According to r²SCAN, monoclinic Cr₁₀CuMn [C2/m] (remark: doubtful) has an average distance from Cu to its 14 nearest neighbors of 2.749 Å and an average distance from Mn to its 14 nearest neighbors of 2.752 Å.